## Ga3InSe3S in P3m1, -1% (0001) biaxial strain
r2SCAN+rVV10 results
hole effective mass mh* harmonically averaged over directions: 0.364 m_0
strain energy Es: 1.869 meV per atom
avg. in-plane stress (+ = tension): -1.223 GPa

## BiPTa2O4S4 in Cm
GGA-PBE results
remark: doubtful
hole effective mass mh* harmonically averaged over directions: 3.054 m_0